DFT results

1. vanadia [C2/m], nanosheet, 2-layer: optB86b-vdW electron affinity 6.9 eV [expt.: V2O5 (Pmmn): electron affinity = 6.46 eV]
2. PdTi₅ [Cmmm], W replacing Ti (site 3 of 3), 2.22% W substitution: GGA-PBEsol density of states within about 0.4 eV of the Fermi level 1.405 states/eV per atom
3. MoTiN [P4/nmm], neutral vacant Ti site, 24-atom supercell: LAK density of states within about 0.4 eV of the Fermi level 0.473 states/eV per atom
4. NiCoRu₂Ge₄ (010) surface [Cm], 5.6 Å thin film: r²SCAN mean distance to the nearest neighbour 2.359 Å, distance between the film's outermost nuclei 4.903 Å, shortest distance between two atoms 2.259 Å
5. GaCoMo [F4̄3m]: GGA-PBEsol lowest optical phonon at the zone centre (negative if imaginary) 225.4 cm⁻¹
6. Sc3Sb2Te, (010) film, about 12 Å thick ({110} on the underlying cubic axes), with As for the outermost Sb: HSE03 calculated band gap 0.0 eV
7. Au₂TaZr₇C₄As₂ [Cm], far configuration: WC density of states within about 0.4 eV of the Fermi level 0.542 states/eV per atom
8. Ir₅Sc₆Mg (001) surface [Immm], 6.9 Å thin film: GGA-PBEsol calculated band gap 0.0 eV
9. ZnMgS₂ [Pmn2₁]: DD-RSH-CAM calculated widest gap near the Fermi level 4.752 eV, calculated gap between filled and empty levels 4.752 eV
10. PdPt₅Se₁₂ [C2/m], As replacing Se (site 4 of 4), 1/24 substitution: rVV10 density of states within about 0.4 eV of the Fermi level 0.267 states/eV per atom
11. NiCo₅Ir [I4mm]: BEEF-vdW density of states within about 0.2 eV of the Fermi level 1.245 states/eV per atom, spin polarisation near the Fermi level -46.32 %, largest spin moment on one atom 1.711 μB
12. Hg₄BeTe₅, slab cut parallel to the (010) plane, approximately 9 Å thick, indexed in the ordered unit cell, with Se on the outermost Te sites: HSE12 ionization potential 5.8 eV
13. GaAl₅Ag₁₂ [P6̄2m]: WC (remark: doubtful: it includes the strain energy of another functional's geometry) formation energy -0.1 eV/atom
14. Y6C3Br4Cl2 [P-1]: HSE06+D3 mean distance from Cl to its 3 nearest neighbours 2.741 Å
15. AlTi₂BaO₆ [Cm], neutral vacant Ti site (6-fold site), 30-atom supercell: HSE net spin moment of the cell 1 μB
16. Al₅Co₂Ti [I4/mmm], Ni replacing Co, 1/8 substitution: TM density of states within about 0.4 eV of the Fermi level 0.462 states/eV per atom